| compound | space group | case | functional | energy released on reaction with solid S (RPA) [eV per S atom] |
|---|---|---|---|---|
| tetragonal NiPdGe | #129 | reaction: uptake_S | the RPA on a reaction (on r2SCAN's orbitals) | 0.51 |
| hexagonal Tc₃Rh | #194 | - | RPA, on the same equation | 0.93 |
| hexagonal Pd₆SnGeSb | #174 | reaction: uptake_S | the RPA on a reaction (on r2SCAN's orbitals) | 0.29 |
| 1T-CoTe₂ | - | reaction: uptake_S | the RPA on a reaction (on r2SCAN's orbitals) | 0.40 |
| hexagonal CoIn | #191 | - | the RPA on a reaction (on r2SCAN's orbitals) | 1.56 |
| Pd3Te | I-4 | - | the RPA on a reaction (on r2SCAN's orbitals) | 0.76 |